First-principles data

When IrCoNi2Si4 (iridium cobalt nickel silicide) in Pm is calculated with r2SCAN (remark: doubtful: it includes the strain energy of another functional's geometry), the formation energy from the elements is -0.52 eV atom⁻¹.
We ran LDA on CeLaTa2Se2 (cerium lanthanum tantalum selenide) in P4mm (remark: doubtful: it includes the strain energy of another functional's geometry) and found that its formation energy from the elements is -0.56 eV atom⁻¹.
When TiO (titanium oxide) in P63/mmc is calculated with PBEsol, the formation energy from the elements is -2.59 eV atom⁻¹. Experiment gives TiO (phase not stated) a formation enthalpy of -518.4 kJ/mol, or -2.686 eV/atom (298 K).
We ran PET-MAD-S 1.6 (machine-learned potential) on D022 TiAl3 and found that its formation energy from the elements is -0.44 eV atom⁻¹. Experiment gives TiAl3 (I4/mmm) a formation enthalpy of -142.3 kJ/mol (γ).